Simulation summary

Crystal, Symmetry, Theory, Calculated band gap [eV]
Ag6SbF12, R-3, HSE, 0.00